DFT results

With r2SCAN+rVV10, we obtain for RbNiO2 [C2/m] a formation energy from the elements of -1.34 eV/atom.

Calculations on Rh₂Si₂U [I4/mmm] with GGA-PBE yield a formation energy from the elements of -0.82 eV/atom.